calcium copper oxide CaCu2O3 (space group #59), calcium-site strontium (Sr_Ca), 1 in 8 / r2SCAN+SOC / D(E) averaged from about 0.4 eV below to about 0.4 eV above EF 0.267 states/eV per atom
Hf3ZrC3N (space group Cm), neutral C vacancy (site 3 of 6), 48-atom cell / DFT (PBEsol) (remark: doubtful: it relaxed to a cell whose proportions differ from the given one's by over 8%) / D(E) averaged from about 0.4 eV below to about 0.4 eV above EF 0.190 states/eV per atom